Formula	Case	Functional	Remark	P 2p core-level shift relative to the perfect crystal [eV]	Initial-state contribution to the P 2p core-level shift relative to the perfect crystal [eV]	Core-hole screening component of the phosphorus 2p XPS chemical shift vs. the defect-free crystal [eV]
zinc-blende gallium monophosphide	Os-on-Ga substitution, charge +1, atom: P with 1 Os at 2.27 Å and 3 Ga at 2.41 Å, 2.3 Å from the defect	r2SCAN ΔSCF	such values missed their lab check, which had only other elements; one k-point can split like atoms by about 0.3 eV	0.61	0.72	-0.11